Simulation summary

Crystal & Case & Functional & Remark & Result \\
\hline
parallel bilayer of CdI2-type ZnCl2 on GaS sliding from AbbA BcA to AbbA CaB stacking & sites lettered from the bottom, anions in capitals, strained to a common lattice & r2SCAN+rVV10 & not checked against measurements; rough, as the fitted sliding curve is poor; the shear stress is rough & peak interlayer shear stress (out of AbbA BcA stacking) 251 MPa \\
PtSSe/PtS2 heterobilayer (PtSSe on top, ordered S-Pt-Se from the bottom) under interlayer sliding from AbC AcB to AbC BaC stacking & sites lettered from the bottom, anions in capitals, strained to a common lattice & DFT-LDA & not checked against measurements & maximum lateral shear stress between the layers, starting from AbC AcB stacking 756 MPa \\
parallel bilayer of CdI2-type ZnCl2 on PtS2 sliding from AbC AbC to AbC BcA stacking & sites lettered from the bottom, anions in capitals, strained to a common lattice & DFT-LDA & not checked against measurements & peak interlayer shear stress (out of AbC BcA stacking) 301 MPa \\